According to DFT-HSE06, RbLiBeTe2 (Cmme) has a computed band gap of 3.13 eV.

At the DFT-HSE06 level, Ba3Lu2O6 (P4_2/ncm) shows a computed band gap of 3.88 eV.